Calculated properties

* SnCs2P2O7 [P4bm]: r2SCAN+rVV10 volume per atom 18.3 Å³ per atom
* HgBa2O2I2 [C2/m]: r2SCAN+rVV10 volume per atom 28.7 Å³ per atom